First-principles data

With r2SCAN meta-GGA, we obtain for P at the symmetric tilt GB in hcp Ru with boundary plane (11-21) and tilt axis [1-100] (dopant on Ru site, 2.39 dopant atoms/nm²) a nearest-neighbor P-Ru distance (shortest) of 2.37 Å, a q_Bader(P solute) of -0.23 e and an extra boundary-normal displacement of the grains compared with the clean boundary (positive = expansion) of -0.04 Å.